(101) surface of α-cristobalite SiO2 with a single-silanol density of 4.9 nm⁻², Cl atom (in Cl3Si; bonded to Si; one of 3 alike) of the adsorbed product of the step O-SiMe3* + SiCl4 → O-SiCl3* + SiMe3Cl (earlier: SiMe3(NMe2) binds at O-H and loses NMe2 as HNMe2), surface coverage 0.61 nm⁻² by HSE06 ΔSCF on r²SCAN+rVV10 geometries (remark: not checked against measurements; the product may have lower forms) => core-level Cl 2p3/2 binding-energy shift (relative to Cl bonded to Si in gaseous SiCl4) -0.48 eV
bare (0001) surface of α-Al2O3, Cl atom (bonded to Si, and to Al of the surface) of intact adsorbed SiHCl3, surface coverage 0.73 nm⁻² by r²SCAN ΔSCF on r²SCAN+rVV10 geometries (remark: not checked against measurements; at best metastable, as a reacted form is lower; a bond of the surface opens) => core-level Cl 2p3/2 binding-energy shift (relative to Cl bonded to Si in gaseous SiHCl3) -1.66 eV, initial-state part of the Cl 2p3/2 shift (relative to Cl bonded to Si in gaseous SiHCl3) -0.45 eV, final-state (screening) part of the Cl 2p3/2 shift (relative to Cl bonded to Si in gaseous SiHCl3) -1.21 eV
Mo(110), with half a layer of O in threefold hollows (2×1), Cl atom (in BCl2; bonded to B, and to Mo of the surface) of reacted BCl3 (split into BCl2 (on Mo and O) and Cl (on Mo)), coverage 0.89 per nm² by RPBE ΔSCF on r²SCAN+rVV10 geometries (remark: not checked against measurements; other products may be lower) => core-level Cl 2p3/2 binding-energy shift (relative to Cl bonded to B in gaseous BCl3, after adding the adsorbate-free surface's work function) -1.68 eV
clean monoclinic HfO2(-111) surface, Cl atom (bonded to Si; Cl-Si 2.12 Å) of intact adsorbed SiCl4, surface coverage 0.76 nm⁻² by HSE06 ΔSCF on r²SCAN+rVV10 geometries (remark: not checked against measurements; at best metastable, as a reacted form is lower) => core-level Cl 2p3/2 binding-energy shift (relative to Cl bonded to Si in gaseous SiCl4) -2.94 eV
bare (0001)-oriented ruthenium surface, Cl atom (in Cl3W; bonded to W, and to Ru of the surface) of the adsorbed product of the step WCl4* → WCl3* + Cl* (earlier: WCl5 dissociates at its bond to Cl), surface coverage 0.99 nm⁻² by RPBE ΔSCF on r²SCAN+rVV10 geometries (remark: not checked against measurements; the product may have lower forms) => core-level Cl 2p3/2 binding-energy shift (relative to Cl bonded to H in gaseous HCl, after adding the adsorbate-free surface's work function) -3.52 eV